DFT results

## LaF3(0001) slab, reaction La(NMe2)* + F* + HNMe2(g) → La(NMe2)2* + HF(g) at a top La atom (originally bonded to 9 F), 1.33 nm² surface cell
ωB97M-V//r²SCAN+rVV10 results
remark: not checked against measurements; a state may be metastable
reaction energy of the ligand's uptake: 1.75 eV

## F-terminated α-Al2O3(0001) (10.2 F/nm²), reaction Al(hfac)2* + F* + Hhfac(g) → Al(hfac)3* + HF(g) at a top Al atom (originally bonded to 3 F and 3 O), rebuilt surface, 1.37 nm² simulation cell
rev-vdW-DF2//r²SCAN+rVV10 results
remark: not checked against measurements; a state may be metastable; crowded by its periodic images; the starting site has a lower form; the surface has many rebuilt forms, and lower ones may exist
reaction energy of the ligand's uptake: 0.80 eV

## α-AlF3(01-12) with an added AlF3 monomer, reaction Al* + F* + HCl(g) → AlCl* + HF(g) at the added Al atom (originally bonded to 5 F), 1.92 nm² surface cell
ωB97M-V//r²SCAN+rVV10 results
remark: not checked against measurements
reaction energy of the ligand's uptake: 0.29 eV

## HfF4(100) slab, reaction Hf* + F* + SiBr4(g) → HfBr* + SiFBr3(g) at a top Hf atom (originally bonded to 6 F), 1.52 nm² surface cell
r²SCAN+rVV10 results
remark: not checked against measurements
reaction energy of the ligand's uptake: -0.31 eV

## HfF4(100) slab, reaction Hf(C2H5)3* + F* + Zn(C2H5)2(g) → Hf(C2H5)4* + ZnF(C2H5)(g) at a top Hf atom (originally bonded to 6 F), 1.52 nm² surface cell
HSE06-D3(BJ)//r²SCAN+rVV10 results
remark: not checked against measurements
reaction energy of the ligand's uptake: 2.94 eV

## sixfold-coordinated site on ScF3(100), reaction Sc* + F* + Al(CH3)3(g) → Sc(CH3)* + AlF(CH3)2(g) at a top Sc atom (originally bonded to 6 F), 1.62 nm² surface cell
rev-vdW-DF2//r²SCAN+rVV10 results
remark: not checked against measurements
reaction energy of the ligand's uptake: 0.53 eV

## bare monoclinic HfO2(-111), reaction Hf* + H(Me2amd)(g) → Hf(Me2amd)* + H* (on O) (Me2amd = N,N'-dimethylacetamidinate) at a top Hf atom (originally bonded to 6 O), 1.31 nm² cell
r²SCAN+rVV10 results
remark: not checked against measurements
reaction energy of the ligand's uptake: -2.32 eV

## CaF2(111), reaction CaCl* + F* + SiCl4(g) → CaCl2* + SiFCl3(g) at a top Ca atom (originally bonded to 7 F), 1.52 nm² cell
RPBE//r²SCAN+rVV10 results
remark: not checked against measurements
reaction energy of the ligand's uptake: -0.37 eV

## FeCl2(10-14) slab, reaction Fe* + Cl* + H2(g) → FeH* + HCl(g) at a top Fe atom (originally bonded to 5 Cl), 1.50 nm² surface cell
HSE06-D3(BJ)//r²SCAN+rVV10 results
remark: not checked against measurements; a structure isn't fully relaxed
reaction energy of the ligand's uptake: 1.78 eV

## fluorinated rutile SnO2(110) surface with F coverage of 9.3 nm⁻², reaction Sn(acac)2* + F* + Sn(acac)2(g) → Sn(acac)3* + SnF(acac)(g) at a top Sn atom (originally bonded to 5 O and 1 F), 1.29 nm² surface cell
RPBE//r²SCAN+rVV10 results
remark: not checked against measurements; a state may be metastable; crowded by its periodic images; sensitive to the slab's thickness
reaction energy of the ligand's uptake: 0.05 eV

## LaCl3(10-10) slab, reaction LaH2* + Cl* + H2(g) → LaH3* + HCl(g) at a top La atom (originally bonded to 8 Cl), 1.96 nm² surface cell
rev-vdW-DF2//r²SCAN+rVV10 results
remark: not checked against measurements
reaction energy of the ligand's uptake: 2.16 eV

## F-covered monoclinic ZrO2(-111), 18.0 F atoms/nm², reaction Zr(NMe2)2* + F* + HNMe2(g) → Zr(NMe2)3* + HF(g) at a top Zr atom (originally bonded to already come out onto the surface, 6.4 Å from its site, and has 6 F), rebuilt surface, 1.33 nm² simulation cell
r²SCAN+rVV10 results
remark: not checked against measurements; includes a rearrangement of the surface; the surface has many rebuilt forms, and lower ones may exist; the surface is metastable, as it has a lower form
reaction energy of the ligand's uptake: 1.64 eV